DFT results

| compound | space group | theory | mean mass of the heavier carrier [mₑ] |
|---|---|---|---|
| Ca2PbS3 | P-3m1 | r²SCAN+rVV10 | 0.56 |